Computed values

With LDA, we obtain for wurtzite AlN with Lu on 8.33% of the cation sites ((0001) film at +2% biaxial strain, one quasi-random Al44Lu4N48 cell) (remark: not checked against measurements) a static permittivity perpendicular to c (at fixed strain) of 8.84 and a static permittivity along c (at fixed strain) of 11.04.